Computed values

Task: estimate the r²SCAN shifted to the HSE06 gap result for tetragonal K<sub>3</sub>Hg<sub>2</sub>Cl<sub>2</sub>F<sub>5</sub> [I4/mmm].
Answer: refractive index for 589 nm light polarised normal to the c axis 1.64 and index of refraction for c-polarized light (589 nm) 1.72

Q: What does r2SCAN give for tetragonal TiCrPd<sub>6</sub> [P4/mmm]?
A: The largest local spin moment inside an integration sphere is 3.51 μ_B.

Q: What does r2SCAN give for cubic Cs<sub>2</sub>B<sub>12</sub>H<sub>12</sub> [Fm-3]?
A: The average Bader volume per Cs atom is 37.5 Å³, the average Bader volume per B atom is 6.7 Å³ and the average Bader volume per H atom is 11.7 Å³.

Q: What does r2SCAN give for La5Pb3S [P63/mcm]?
A: The free-carrier plasma frequency is 1.25 eV, the RMS Fermi velocity is 1.98 ×10⁵ m/s, the ρ<sub>0</sub> × λ is 66.7 ×10⁻¹⁶ Ω m², the ω<sub>p</sub>,min is 1.09 eV, the ω<sub>p</sub>,max is 1.53 eV and the resistivity × MFP along the best axis is 47.3 ×10⁻¹⁶ Ω m².

Q: What does r²SCAN+rVV10 give for orthorhombic CaSn<sub>4</sub>Te<sub>5</sub> [Immm]?
A: The 11 component of the elastic stiffness tensor in Voigt notation is 82.4 GPa, the 12 component of the elastic stiffness tensor in Voigt notation is 5.2 GPa, the 13 component of the elastic stiffness tensor in Voigt notation is 48.8 GPa, the 22 component of the elastic stiffness tensor in Voigt notation is 129 GPa, the 23 component of the elastic stiffness tensor in Voigt notation is 5.2 GPa and the 33 component of the elastic stiffness tensor in Voigt notation is 83.8 GPa.

Task: estimate the r²SCAN+U result for tetragonal FeNbMoO<sub>6</sub> [P4<sub>2</sub>nm].
Answer: electron effective mass 3.30 m_0

Task: estimate the r2SCAN result for orthorhombic NiSc<sub>6</sub>S<sub>4</sub> [Cmcm].
Answer: free-carrier plasma frequency 2.32 eV, RMS Fermi velocity 2.87 ×10⁵ m/s, ρ<sub>0</sub> × λ 28.8 ×10⁻¹⁶ Ω m², ω<sub>p</sub>,min 2.01 eV, ω<sub>p</sub>,max 2.79 eV and resistivity × MFP along the best axis 21.2 ×10⁻¹⁶ Ω m²

Q: What does r2SCAN give for hexagonal GdAu<sub>2</sub>Zn<sub>3</sub> [P6/mmm]?
A: The ΔE<sub>f</sub> is -0.52 eV per atom.

Q: What does r2SCAN give for rhombohedral CuAuSbTe [R-3m]?
A: The bare Drude plasma energy is 4.50 eV, the smallest principal Drude plasma energy ħω_p is 4.22 eV, the lowest volume plasmon energy E<sub>p</sub> is 3.06 eV, the width of the transparent region above the plasmon frequency is 0.00 eV, the plasmonic FOM (−Re ε/Im ε) at 633 nm is 0.94 and the opaque-surface solar absorptance α<sub>sol</sub> is 32 %.

Q: What does r2SCAN give for LaNiRhSnAs [P4/nmm]?
A: The density of states at the Fermi level with spin-orbit coupling is 0.57 per eV per atom.

Q: What does r2SCAN give for orthorhombic Hf<sub>2</sub>Co<sub>3</sub>Si<sub>4</sub> [Cmce]?
A: The ρλ along the worst axis is 29.5 ×10⁻¹⁶ Ω m².

Q: What does r2SCAN give for CsGdP4O12 [P21/c]?
A: The P 3p electron count per atom (filled states) is 1.1, the occupied P 3p band centre relative to the VBM is -5.42 eV, the O 2p electron count per atom (filled states) is 5.0 and the occupied O 2p band centre relative to the VBM is -2.65 eV.